AlOs$_{4}$Zr$_{3}$ (R$\bar{3}$m, No. 166) by r2SCAN => bulk elastic modulus 225 GPa
GeO$_{4}$Ti (Pmn2$_{1}$, No. 31) by r2SCAN => bulk elastic modulus 239 GPa
BeO$_{5}$Si$_{2}$ (Ccc2, No. 37) by r2SCAN => bulk elastic modulus 79 GPa
(NO)(PF6) (P212121) by r2SCAN+rVV10 => bulk elastic modulus 23 GPa
SnVZr (I4/mmm, No. 139) by r2SCAN => bulk elastic modulus 109 GPa
Ir6Bi5S2 (R-3m) by r2SCAN => bulk elastic modulus 87 GPa
O$_{3}$Os (Pm$\bar{3}$m, No. 221) by r2SCAN => bulk elastic modulus 257 GPa
delafossite CuO$_{2}$Sm by r2SCAN+U => bulk elastic modulus 121 GPa